First-principles data

Task: estimate the WC result for orthorhombic BiInO3 (Pnma) (remark: doubtful: it includes the strain energy of another functional's geometry).
Answer: ΔEf -1.42 eV per atom

Q: What does r2SCAN meta-GGA give for hexagonal HfWN2 (P-6)?
A: The ΔEf is -1.20 eV per atom.